DFT results

## wurtzite GaN in P63mc, Cd on Ga's site next to a vacancy of N, charge 0, atom: Cd with 3 N at 2.24 Å and 3 Ga at 2.84 to 2.87 Å, part of the defect
PBEsol ΔSCF on r²SCAN geometries results
remark: such values missed their lab check, which had only other elements
Cd 3d binding energy minus that of cadmium substituting for gallium in charge state -1: 1.03 eV